First-principles data

Task: estimate the revTPSS result for TiSiO4 [I41/a] (+1.5% uniaxial deformation along [110]) (remark: doubtful).
Answer: hole mass (harmonic mean over directions) 1.417 m_e

Task: estimate the PBEsol result for Ba3Mg2Cu2As4 (barium magnesium copper arsenide) [P-3m1] ([11-20] axis strained by +2%, remaining dimensions unchanged) (remark: doubtful: the gap is so narrow that the bands may be inverted).
Answer: hole mass (harmonic mean over directions) 0.125 m_e